DFT results

- alpha-Al$_{2}$O$_{3}$, complex of silicon incorporated on the aluminum sublattice and zirconium incorporated on the aluminum sublattice, defect charge of -2: r²SCAN (remark: such values missed their lab check, which had only other elements) initial-state Al 2p binding-energy shift from the perfect crystal (mean over 3 atoms 3.3 Å from the defect's centre) -0.88 eV, initial-state Al 2p binding-energy shift from the perfect crystal (one atom 3.7 Å from the defect's centre) -1.29 eV
- rhombohedral LaAlO3 [R-3c], N on O's site next to a vacancy of Al, charge +2: r²SCAN (remark: such values missed their lab check, which had only other elements) initial-state Al 2p binding-energy shift from the perfect crystal (one atom 2.6 Å from the defect's centre) 0.36 eV, initial-state La 3d binding-energy shift from the perfect crystal (one atom 2.9 Å from the defect's centre, the 4th highest in value of 4 sorts there) 0.04 eV, initial-state La 3d binding-energy shift from the perfect crystal (one atom 2.9 Å from the defect's centre, the 3rd highest in value of 4 sorts there) 0.16 eV, initial-state La 3d binding-energy shift from the perfect crystal (one atom 2.9 Å from the defect's centre, the 2nd highest in value of 4 sorts there) 0.23 eV, initial-state La 3d binding-energy shift from the perfect crystal (one atom 2.9 Å from the defect's centre, the highest in value of 4 sorts there) 0.40 eV, initial-state Al 2p binding-energy shift from the perfect crystal (one atom 4.0 Å from the defect's centre) 0.43 eV